Simulation summary

Task: estimate the r2SCAN+rVV10 result for the reaction [C4H10O3P]H* + Hf(OtBu)4 → [C4H10O3P]Hf(OtBu)3* + tBuOH (Hf(OtBu)4 = tetrakis(tert-butoxo)hafnium) at a full inhibitor layer of butylphosphonic acid (bound by BuPO3H2 + OH* → PC4H10O3* + H2O; 3.3 per nm²) on amorphous HfO2 with 6.7 OH per nm² (1.19 nm² cell) (remark: not checked against measurements; one patch of a glass that a learned potential made).
Answer: TS energy relative to separated reactants 0.26 eV, energy change of reaction from isolated reactants to adsorbed products -0.02 eV and ΔE, separated reactants → separated products 0.42 eV

Task: estimate the ωB97M-V without VV10//ωB97X-D3(BJ) result for gaseous CrF4 (name: chromium tetrafluoride) (remark: not checked against measurements).
Answer: mean static electronic polarisability 5.04 Å³

Q: What does transition-state theory on r2SCAN+rVV10 give for the reaction O-H* + Ru(tmm)(CO)3 → O-Ru(CO)3(tmm·H)* (Ru(tmm)(CO)3 = tricarbonyl(trimethylenemethane)ruthenium) at a full inhibitor layer of 3-hexyne (bound by hexyne + H* → C6H11*; 2.7 per nm²), less one molecule per cell, on non-crystalline TiO₂ with 4.1 surface OH groups per square nanometer (at a gas pressure of 10 Pa, in a 1.46 nm² simulation cell) (remark: not checked against measurements; one patch of a glass that a learned potential made; the product can fall back, so it assumes a further step that takes 1 s; with estimated vibrations)?
A: The lg(r_net / s⁻¹) per site, competing pathways excluded, T = 150 °C is -6.9, the lg(r_net / s⁻¹) per site, competing pathways excluded, T = 250 °C is -7.8 and the lg(r_net / s⁻¹) per site, competing pathways excluded, T = 350 °C is -8.8.

Task: estimate the r2SCAN result for Sb on Si's site next to interstitial C in diamond cubic Si (Fd-3m) (charge 0, Cs symmetry, local vibrational mode: the 2nd highest of 3, mainly a stretch of Si-C).
Answer: change in harmonic wavenumber when the defect's carbon-12 atom is replaced by carbon-13 -26.0 cm⁻¹ and ²⁸Si→³⁰Si isotope shift of the harmonic frequency for one Si atom 1.77 Å from the defect's C -5.6 cm⁻¹

Task: estimate the HSE06-D3(BJ)//r2SCAN+rVV10 result for the reaction BH3(g) → BH2* + H* (dissociative adsorption) at the two atoms of one dimer (bare Si and bare Si) on bare Si(001)-2×1 surface with one Sb atom buried just below the reaction site (A = 2.36 nm² per surface cell) (remark: not checked against measurements; its electronic state is in doubt).
Answer: adsorption energy of the reactant before it reacts (negative values mean binding) -2.02 eV and ΔE_rxn from the separated reactants to the product -1.93 eV

Task: estimate the HISS result for V_O near the Al₂O₃/Al₀.₂₅Ga₀.₇₅N(0001) interface (a-Al₂O₃/Al₀.₂₅Ga₀.₇₅N(0001) Ga-face, interface 1, 4.8 Å into the a-Al₂O₃, site bonded to 3 Al, E_F = E_VBM(Al₀.₂₅Ga₀.₇₅N), O₂ molecule reference) (remark: one site in one model; not checked against measurements).
Answer: formation energy of the defect with charge q = +1 3.78 eV and formation energy of the defect with charge q = 0 6.90 eV

Q: What does rev-vdW-DF2 give for solid Zn(tBu)2 (molecular crystal, space group Pnma, 4 formula units per primitive cell)?
A: The ρ is 1.267 g/cc, the smallest of the lattice parameters a, b and c is 9.456 Å, the median(a, b, c) is 9.700 Å, the length of the longest crystallographic axis is 10.263 Å and the lowest zone-centre optical phonon wavenumber is 30 cm⁻¹.

Q: What does scalar-relativistic MP2 give for a neutral K atom interacting with a neutral Ca atom in vacuum (lowest potential curve found, separated-atom asymptote set to zero) (remark: not checked against measurements)?
A: The interatomic potential at 3 Å is 0.782 eV, the interatomic potential at 3.25 Å is 0.415 eV, the interatomic potential at 3.5 Å is 0.198 eV and the interatomic potential at 3.75 Å is 0.086 eV.

Q: What does PBE0-D3(BJ)//ωB97X-D3(BJ) give for the gas-phase dissociative ionization e⁻ + AlH2(NEtMe) → AlH2⁺ + NEtMe + 2 e⁻ (remark: not checked against measurements)?
A: The thermochemical threshold at 0 K is 11.02 eV.

Q: What does LAK + Boltzmann transport with a constant mean free path give for B20 PtGa (r2SCAN-optimized geometry) (remark: the same calculation in r2SCAN missed its lab check)?
A: The low-field Hall coefficient R_0 at T = 295 K is 13.7 ×10⁻¹⁰ m³/C.

Task: estimate the PBEsol result for TiO₂ in the rutile structure (single-domain (101) thin film with in-plane lattice fixed to that of RhO₂, P21/c structure, axes as in undistorted rutile, 0 K, constant-strain conditions) (remark: the same calculation in r2SCAN+rVV10 missed its lab check; functionals disagree over twofold along one direction; undoped rutile TiO2 comes out much too soft).
Answer: ⟨ε_s⟩ 359, total (electronic + ionic) out-of-plane dielectric constant 620, static relative permittivity along the a axis 363, static dielectric constant along b 191 and static dielectric constant along c 520

Q: What does r2SCAN give for an O atom (neighbours Ga at 1.91 Å (which has 3 O), Ga at 1.92 Å (4 O), Zn at 2.05 Å (6 O), Zn at 2.06 Å (4 O); 3.07 Å from the defect) at an O vacancy holding one H (charge 0; as H on metal; the missing O was bonded to 3 In and 1 Ga; nearest metals Ga at 1.8 Å, In at 2.4 Å, In at 2.5 Å, In at 2.6 Å and Ga at 3.4 Å) in amorphous In-Ga-Zn oxide (In:Ga:Zn = 2:1:2) (remark: not checked against measurements; a learned potential made the glass; it may ionize in a larger cell; this form is never the stable one in HSE06)?
A: The ¹⁷O isotropic hyperfine coupling constant is -48.2 MHz, the ¹⁷O hyperfine tensor eigenvalue closest to zero is -39.0 MHz, the intermediate-magnitude principal value of the ¹⁷O hyperfine tensor is -39.1 MHz and the principal ¹⁷O HFCC (largest in magnitude) is -66.5 MHz.

Q: What does optB88-vdW//r2SCAN+rVV10 give for the reaction O-H* + Hf(MeCp)2Me2 → O-Hf(MeCp)2Me* + CH4 (Hf(MeCp)2Me2 = dimethylbis(methylcyclopentadienyl)hafnium) on amorphous SiO2 with 4.1 OH per nm² (1.45 nm² cell) (remark: not checked against measurements; one patch of a glass that a learned potential made; the slab has a lower form)?
A: The energy change of reaction from isolated reactants to adsorbed products is -3.02 eV, the ΔE, separated reactants → separated products is -2.80 eV and the gaseous product desorption energy is 0.23 eV.

Task: estimate the r2SCAN on r2SCAN+rVV10 geometries result for a surface O atom (bonded to 2 H and Zr; donating an H bond to O; 0.9 Å above the adsorbate-free surface's top heavy atom) beside reacted acetic acid (split into C2H3O2 (on Zr) and H (on O)) on hydroxylated (1̄11) face of monoclinic-phase ZrO₂ bearing 4.5 bridging OH groups per square nanometer (coverage 0.75 × 10¹⁴ cm⁻²) (remark: other products may be lower).
Answer: Bader atomic charge q(O) in the electronic ground state -1.33 e and QTAIM charge of O in the presence of the core hole, including the hole's charge -1.00 e

Task: estimate the HISS result for substitutional N on the O site in amorphous Ga-Zn-O (Ga:Zn = 1:5) (site: O, original bonds: O–Zn 1.88 Å, O–Zn 1.90 Å, O–Ga 1.98 Å) (remark: a learned potential made the glass; not checked against measurements, and a related check on crystals missed; a single hole may be bound too weakly; one site in one model; includes a lasting rearrangement of the glass).
Answer: transition level ε(1+/0) measured down from the CBM 0.91 eV, transition level ε(0/1−) measured down from the CBM 0.88 eV, transition level ε(1+/0) measured from the VBM 2.55 eV and transition level ε(0/1−) measured from the VBM 2.58 eV

Q: What does optB88-vdW//rev-vdW-DF2 give for *SiCl₂I₂ → *SiCl₂I + *I on NbSi₂(101̄2) (Si-terminated) (remark: not checked against measurements)?
A: The Δ_rE for separately adsorbed species is -1.55 eV.

Task: estimate the r2SCAN+rVV10//rev-vdW-DF2 result for Cu(P(CH3)3)Cp adsorbed on Cu(111) (remark: the same calculation in rev-vdW-DF2 missed its lab check on binding energies).
Answer: harmonic Gibbs free energy of adsorption at 10 Pa and 200 °C -0.18 eV, harmonic Gibbs free energy of adsorption at 10 Pa and 300 °C 0.09 eV and harmonic Gibbs free energy of adsorption at 10 Pa and 400 °C 0.36 eV

Q: What does rev-vdW-DF2 give for the reaction Rh(C2H4)2Cp(g) + 23/2 H2(g) → Rh(s) + 9 CH4(g) (remark: this method missed its lab check, putting depositions too far uphill)?
A: The reaction energy (electronic) is -10.40 eV, the reaction free energy at 200 °C with each gas at 1 bar is -7.09 eV, the reaction free energy at 300 °C with each gas at 1 bar is -6.76 eV and the reaction free energy at 400 °C with each gas at 1 bar is -6.38 eV.

Q: What does HSE06 on r2SCAN geometries give for an O atom (bonded to 1 In and 3 Zn; 3.92 Å from the defect) at interstitial H (charge +1; as a hydroxyl; nearest metals Ga at 2.4 Å, Zn at 2.4 Å, Zn at 2.6 Å, Ga at 3.2 Å and Zn at 3.4 Å) in amorphous In-Ga-Zn oxide (In:Ga:Zn = 1:3:6) (remark: such values missed their lab check; a learned potential made the glass)?
A: The ¹⁷O C_Q is 3.52 MHz.

Q: What does HSE06 on r2SCAN geometries give for a Zn atom (neighbours O at 1.92, 1.97, 2.00 and 2.02 Å; nearest metal Zn at 3.08 Å; 4.44 Å from the defect) at an O vacancy (charge +1; the missing O was bonded to 2 Ga and 1 Zn; nearest metals Ga at 1.9 Å, Zn at 2.3 Å, Ga at 2.4 Å, Ga at 2.9 Å and Ga at 3.3 Å) in amorphous gallium zinc oxide with an atomic Ga:Zn ratio of 2:1 (remark: not checked against measurements; a learned potential made the glass; the isotropic part lacks core polarization; this form is never the stable one in HSE06)?
A: The Fermi contact term a_iso for ⁶⁷Zn is 20.3 MHz, the smallest-magnitude ⁶⁷Zn A-tensor principal component is 19.4 MHz, the intermediate-magnitude principal component of the zinc-67 hyperfine interaction is 19.6 MHz and the principal value of A(⁶⁷Zn) with the largest magnitude is 21.9 MHz.

Q: What does rev-vdW-DF2//r2SCAN+rVV10 give for bis(cyclopentadienyl)dimethylhafnium adsorbed on (0001) surface of wurtzite CoO bearing 5.7 bridging OH groups per square nanometre, representing cobalt native oxide (A = 1.40 nm² per cell) (remark: not checked against measurements; this method nearly closes the oxide's gap)?
A: The molecular adsorption energy (negative if bound) is -0.63 eV.

Q: What does ωB97M-V//PBE0-D3(BJ) give for the gas-phase reaction AlH2(NiPr2) → AlH + HNiPr2 (remark: not checked against measurements)?
A: The reaction enthalpy at 298 K is 197.2 kJ mol⁻¹, the ΔG (298 K, 1 bar) is 152 kJ mol⁻¹, the ΔG (500 K, 1 bar) is 121 kJ mol⁻¹ and the ΔG (700 K, 1 bar) is 91 kJ mol⁻¹.

Q: What does HSE06 give for hydrogen at an interstitial site (Hᵢ) in beta-gallia (C2/m, monoclinic) (ground-state structure at each charge state q) (remark: not checked against measurements)?
A: The change in defect formation energy at -1.5% volumetric strain under hydrostatic deformation, charge state +1, Fermi level at the VBM is 49 meV, the change in defect formation energy at +1.5% volumetric strain under hydrostatic deformation, charge state +1, Fermi level at the VBM is -50 meV, the E_form(ε_biax = -2%) − E_form(ε_biax = 0), (001) plane, q = +1, E_F = E_V is 64 meV, the E_form(ε_biax = +2%) − E_form(ε_biax = 0), (001) plane, q = +1, E_F = E_V is 7 meV, the formation energy relative to the unstrained crystal at -1% strain under [100] uniaxial stress, charge +1, Fermi energy at the valence band edge is 17 meV and the formation energy relative to the unstrained crystal at +1% strain under [100] uniaxial stress, charge +1, Fermi energy at the valence band edge is -16 meV.

Task: estimate the transition-state theory on optB88-vdW//r2SCAN+rVV10 result for pyridine adsorbed on non-crystalline Ta₂O₅ with 4.7 surface OH groups per square nanometer (at a gas pressure of 10 Pa, in a 1.27 nm² simulation cell) (remark: not checked against measurements; one patch of a glass that a learned potential made; the slab has a lower form).
Answer: log10(θ) at adsorption-desorption equilibrium for the intact molecule, 250 °C, reactions ignored -0.1

Q: What does r2SCAN-D4/SMD//B3LYP-D4 give for the Ge–O bond-breaking reaction in the etching of GeO₂ by aqueous HF₂⁻ with NH₄⁺, modeled by the Ge(OH)₃-OGe(OH)₃ cluster (1 M pre-complexed etchant, +3 explicit H2O, associative route) (remark: this method missed its lab check)?
A: The ΔG(separated reactants → reactant complex) at 25 °C is -3.1 kJ mol⁻¹, the Gibbs free energy of the first transition state (Ge-F bond formation) relative to the separated reactants at 25 °C is 14.9 kJ mol⁻¹, the free-energy difference at 25 °C (first intermediate, an adduct, minus separated reactants) is -7.6 kJ mol⁻¹, the Gibbs energy ΔG of the 2nd intermediate (addition complex) relative to the infinitely separated reactants at 25 °C is -5.0 kJ mol⁻¹, the Gibbs free energy of TS3 (Ge-O bond cleavage) relative to the separated reactants at 25 °C is 6.7 kJ mol⁻¹ and the ΔG of the product complex vs. separated reactants (25 °C) is 3.9 kJ mol⁻¹.

Q: What does transition-state theory on r2SCAN+rVV10 give for the reaction HfCp(NMe2)3 → Hf(C5H5)(NMe2)2* + NMe2* (HfCp(NMe2)3 = (cyclopentadienyl)tris(dimethylamido)hafnium) at a full inhibitor layer of butyl(dimethylamino)dimethylsilane (bound by SiMe2(nBu)(NMe2) → SiC8H20N* + ½ H2; 2.0 per nm²), less one molecule per cell, on W (110), bare (at a gas pressure of 10 Pa, in a 1.48 nm² simulation cell) (remark: not checked against measurements; from a constrained structure, not a true saddle; the top may be a constrained point on the way into the layer; with estimated vibrations)?
A: The log10 of the forward prefactor in s⁻¹ at 250 °C, with the adsorbed state as the initial state is 8.2 and the decadic logarithm of the rate coefficient in s⁻¹ for reaction out of the adsorbed state at 250 °C is 3.0.

Task: estimate the r2SCAN+rVV10 result for CH₄ on θ-TaN(0001) carrying a complete NH overlayer in the lattice sites of the next N layer (molecular adsorption, coverage 1.12 nm⁻²) (remark: an idealized termination).
Answer: min. nonbonded d(C···H), C in adsorbate, H in surface 2.83 Å and maximum change in C–H bond length upon adsorption 0.002 Å

Task: estimate the r2SCAN+rVV10 result for a slab model of the orthorhombic Pbcn Hf₀.₅Zr₀.₅O₂ (001) surface (free-standing, 5 cation layers) (indices in the a, b, c = 5.0, 5.7, 5.2 Å setting, Hf/Zr alternating plane by plane, adsorbate-free) (remark: not checked against measurements).
Answer: mean bond length of surface oxygen with 2 cation neighbours 1.97 Å, avg. Bader charge of surface O (CN = 2) -1.26 e, mean bond length of surface oxygen with 3 cation neighbours 2.15 Å and avg. Bader charge of surface O (CN = 3) -1.37 e

Q: What does B3LYP-D4/C-PCM give for the sixth transition state in the aqueous cleavage of the Si-N bond of Si(NH2)2F-NHSiH3 (a cluster model of silicon nitride) by water (helped by NH4⁺) (3 further explicit waters, etchant at 1 mol/L, associative path; at this point: 2 H transfers)?
A: The Si–N distance to the leaving group is 1.896 Å and the magnitude of the imaginary frequency ν‡ is 1010 cm⁻¹.

Task: estimate the r2SCAN result for a Zn atom (bonded to 4 O; 3.72 Å from the defect) at an O vacancy (charge +2; the missing O was bonded to 1 In, 1 Ga and 1 Zn; nearest metals Zn at 2.4 Å, In at 2.9 Å, Ga at 3.2 Å, Ga at 3.3 Å and Ga at 3.4 Å) in amorphous In-Ga-Zn oxide (In:Ga:Zn = 1:3:2) (remark: not checked against measurements; a learned potential made the glass; without the cell's charged background, about 0.2 eV higher per unit of positive charge; with the core hole its sign may differ).
Answer: initial-state contribution to the Zn 1s binding energy shift from the average over Zn atoms in the defect-free film -0.31 eV and defect-induced initial-state shift in the Zn 1s binding energy of the same atom -0.08 eV

Q: What does PBEsol (partly with r2SCAN force constants) + T-matrix and Boltzmann transport give for P on Al's site in AlSb (F-43m) (neutral) (remark: the same calculation in r2SCAN missed its lab check; from a small supercell, whose images affect the defect strongly)?
A: The lattice thermal conductivity at room temperature for a defect concentration of 1 × 10¹⁷ cm⁻³ is 40.5 W/(m K), the κ_lat(300 K) at a defect concentration of 1×10¹⁸ cm⁻³ is 38.3 W/(m K), the κ_lat(300 K) at a defect concentration of 1×10¹⁹ cm⁻³ is 29.3 W/(m K), the κ_latt(300 K) at a defect concentration of 1×10²⁰ cm⁻³ is 15.1 W/(m K) and the lattice thermal conductivity (LTC) with 1 × 10^21 defects/cm^3 at room temperature is 4.87 W/(m K).

Q: What does CCSD(T)//ωB97X-D3(BJ) give for the gas-phase dissociative electron attachment e⁻ + GeMe(vinyl) → Ge(vinyl)⁻ + CH3 (remark: not checked against measurements)?
A: The thermochemical threshold at 0 K is 1.70 eV.